Simulation summary

hybrid DFT (HSE06) run on cubic Ni3AgN [Pm-3m, cubic], ε_biax = -1.5% in the (001) plane finished: net magnetization = 0.26 Bohr magnetons per atom
hybrid DFT (HSE06) run on cubic NbIrCoAl [F-43m, cubic] finished: net magnetization = 0.50 Bohr magnetons per atom